ZrSe2Cl12 (Fdd2) | r2SCAN+rVV10 | formation energy: -1.08 eV per atom
CaRhZn11 (C2/m) | DFT (r2SCAN) | formation energy: -0.24 eV per atom
Sr(BF4)2 (C2/m) | DFT (r2SCAN) | formation energy: -3.47 eV per atom; vs expt.: Sr(BF4)2 (phase not stated): formation enthalpy = -921 kcal/mol (298 K)
AgZn2 (Fd-3m) | DFT (r2SCAN) | formation energy: -0.05 eV per atom
Cr2Mn4Zn3N3 (C2/c) | DFT (r2SCAN) | formation energy: -0.40 eV per atom
Sr2P7Br (P21/m) | DFT (r2SCAN) | formation energy: -0.86 eV per atom
CaRuF6 (P312) | DFT (r2SCAN) | formation energy: -2.84 eV per atom
Cs2PbCdO4 (I-4) | DFT (r2SCAN) | formation energy: -1.28 eV per atom
Pb3CdSe4 (R-3m) | r2SCAN+rVV10 | formation energy: -0.66 eV per atom
Ba2Pd2Zn3 (C2/m) | DFT (r2SCAN) | formation energy: -0.48 eV per atom
Mn3Sb5O9I3 (P-1) | r2SCAN+U+rVV10 | formation energy: -1.47 eV per atom
Ag3PbCl8 (Cm) | r2SCAN+rVV10 | formation energy: -0.74 eV per atom
Pt5AgGe (P4/mmm) | DFT (r2SCAN) | formation energy: -0.16 eV per atom
C7H10N2O6 (C2/c) | r2SCAN+rVV10 | formation energy: -0.63 eV per atom
Ca2AuGeSi2 (Fmmm) | DFT (r2SCAN) | formation energy: -0.68 eV per atom
SrRh2Zn3 (P6/mmm) | DFT (r2SCAN) | formation energy: -0.46 eV per atom
La2NiPt3Si4 (P-4m2) | DFT (r2SCAN) | formation energy: -1.09 eV per atom
Ti2Al (Cmcm) | DFT (r2SCAN) | formation energy: -0.33 eV per atom
Sr2YMnO5 (Cmc21) | r2SCAN+U | formation energy: -3.01 eV per atom
Ag4Zn4In (I4/mmm) | DFT (r2SCAN) | formation energy: 0.01 eV per atom
Ba3Rh4Sn16 (I4/mmm) | DFT (r2SCAN) | formation energy: -0.44 eV per atom
Y2CO (R-3m) | DFT (r2SCAN) | formation energy: -1.95 eV per atom
Y2Pd3PtGa4 (P-4m2) | DFT (r2SCAN) | formation energy: -0.88 eV per atom
MnPd6Ga2 (C2/m) | DFT (r2SCAN) | formation energy: -0.51 eV per atom
ZnGa2Al4 (P21/m) | DFT (r2SCAN) | formation energy: 0.12 eV per atom
Tl2PbNpF8 (I-4m2) | r2SCAN+U | formation energy: -2.94 eV per atom
TaPd2Ag (P4/mmm) | DFT (r2SCAN) | formation energy: -0.25 eV per atom
Sr2SiO4 (P21/m) | DFT (r2SCAN) | formation energy: -3.23 eV per atom; vs expt.: Sr2SiO4 (phase not stated): formation enthalpy = -2305 kJ/mol
CaLaY (P4/nmm) | DFT (r2SCAN) | formation energy: 0.04 eV per atom
WPd6Cu (P4/mmm) | DFT (r2SCAN) | formation energy: -0.09 eV per atom
MgPd7Au4 (P-1) | DFT (r2SCAN) | formation energy: -0.24 eV per atom
Cr2Ti5O13 (P-1) | r2SCAN+U | formation energy: -3.04 eV per atom